{"compound": "Ti diffusion along the Σ5 (001) twist grain boundary in fcc Al", "method": "RPBE", "remark": "the same calculation in r2SCAN missed its lab check", "segregation energy from its most stable site in bulk Al (negative if bound) [eV]": -0.21}